crystal & symmetry & system & functional & result \\
\hline
3C-carborundum & - & germanium substitutional on silicon, charge-neutral & r2SCAN meta-GGA & Ge self-force constant (same in all directions) 25.4 eV/Å² \\
α-aluminium oxide & R-3c & germanium substitutional on aluminum, q = +1 & HSE06 hybrid DFT & on-site spring constant k_min of germanium in the most compliant direction 29.5 eV/Å²; intermediate principal on-site spring constant k_mid of germanium 33.7 eV/Å²; on-site IFC of Ge (stiffest axis) 33.7 eV/Å² \\